A sheet of Sb2S3 (+0.8% uniaxial strain along a shortest lattice vector) was studied in PBE, where its electron affinity χ equals 5.25 eV. A two-dimensional structure of ordered WTe<sub>1.5</sub>S<sub>0.5</sub> (strained -1.5% along both in-plane axes) was studied in LDA (remark: doubtful), where its electron affinity χ equals 3.92 eV.